Computed values

When Cu on Hf's site in monoclinic HfO2 (space group P21/c) (in its lowest form at each charge) is calculated with DD-r2SCAN (remark: the supercell may bias an open shell's anisotropy; not checked against measurements), the lowest principal value of the defect elastic dipole, q = -2, Fermi energy at the valence-band maximum (expansion positive) is -0.6 eV, the intermediate principal value of the elastic dipole tensor (positive = expansive) for charge state -2, Fermi level at the VBM is 3.1 eV and the largest elastic dipole eigenvalue at charge -2, Fermi energy at the valence-band maximum (positive if the lattice expands) is 8.7 eV.